formula & case & method & remark & formation energy in charge state 0 [eV] \\
\hline
amorphous indium zinc oxide (1:1 In:Zn) with one O replaced by N & at an O site originally bonded to In at 2.08 Å, In at 2.09 Å, In at 2.26 Å, In at 2.33 Å, Fermi level at the conduction band minimum, against ½N2 and ½O2 & HSE06 (relaxed in HSE06) & a learned potential made the glass; not checked against measurements, and a related check on crystals missed; one site in one model & 5.17 \\